DFT results

AlAsBeKP (105) (space group Imm2) / r2SCAN+rVV10 (remark: may be polar) / surface energy: 0.61 J/m²